formula	space group	system	theory	remark	result
Si	-	niobium at an interstitial site (Nb_i), charge +2, spin 3/2, about Td symmetry, nucleus: Nb with 10 Si at 2.49 to 2.79 Å, part of the defect and with the most spin	PBEsol on HSE06 geometries	sensitive to the k-mesh	integrated spin magnetization in the atom's Voronoi volume 0.540 electrons
3C-SiC	F-43m, No. 216	nitrogen at an interstitial site (N_i), 3C polytype, charge +2, spin 1/2, about C2v symmetry, nucleus: Si with 4 C at 1.84 to 1.89 Å, 2.65 Å from the atom with the most spin, mean of 2 alike	HSE06	-	integrated spin magnetization in the atom's Voronoi volume 0.058 electrons; l = 0 projected spin population in the atom's PAW sphere 0.006 electrons; integrated p spin density inside the atomic PAW sphere 0.039 electrons; atomic d spin population ρd (PAW sphere) 0.010 electrons
β-Si3N4	P63/m	Cr on Si's site, charge 0, spin 1, about Cs symmetry, nucleus: Si with 4 N at 1.71 to 1.74 Å, 2.94 Å from the atom with the most spin, mean of 4 alike	DD-PBE0 on HSE06 geometries	-	integrated spin magnetization in the atom's Voronoi volume 0.007 electrons
monoclinic HfO2	P21/c	F on O's site, charge 0, spin 1/2, on the O site with 3 Hf at a mean 2.08 Å, about C1 symmetry, nucleus: Hf with 7 O at 2.04 to 2.25 Å, 3.53 Å from the atom with the most spin	DD-PBE0 on HSE06 geometries	-	integrated spin magnetization in the atom's Voronoi volume 0.011 electrons
zinc-blende SiGe	F-43m	vacancy of Si, an ordered alloy, charge -3, spin 1/2, about C2v symmetry, nucleus: Si with 4 Ge at 2.40 to 2.43 Å, 2.43 Å from the atom with the most spin, mean of 4 alike	DD-PBE0 on HSE06 geometries	-	integrated spin magnetization in the atom's Voronoi volume 0.022 electrons
alpha-quartz SiO2	-	germanium-hydrogen pair (Ge_Si–H_i), charge 0, spin 1/2, about C1 symmetry, nucleus: Si with 4 O at 1.60 to 1.61 Å, 3.21 Å from the atom with the most spin	DD-PBE0 on HSE06 geometries	this charge is never the stable one	integrated spin magnetization in the atom's Voronoi volume 0.006 electrons